Calculated properties

- antiperovskite Co3PdN: PBEsol+DMFT long-time d-shell moment in the paramagnet (maximum over sites) 1.089 Bohr magnetons, largest instantaneous d-shell moment m_inst 1.701 Bohr magnetons